{"compound": "O/Ag(111) with 6.9 O atoms nm⁻² adsorbed on the originally clean surface", "system": "cell area 0.86 nm²", "method": "r²SCAN+rVV10", "remark": "a rebuilt layer, which a real surface needn't reach", "average Bader charge before modification on lifted surface Ag bonded to 2 added O [e]": -0.02, "post-modification mean Bader charge, lifted surface Ag bonded to 2 added O [e]": 0.53, "initial (pre-modification) average length of the surviving Ag–Ag back bonds of a lifted surface Ag that gains 2 O from the added atoms [Å]": 2.883, "final (post-modification) average length of the surviving Ag–Ag back bonds of a lifted surface Ag that has gained 2 O from the added atoms [Å]": 2.962}